First-principles data

SOGGA predicts that a neutral Sb-on-Te antisite (4-fold site) in a sheet of Sb2Te5 (cell size N_atoms = 35) (remark: doubtful) has a total spin moment per cell of 0.958 μB.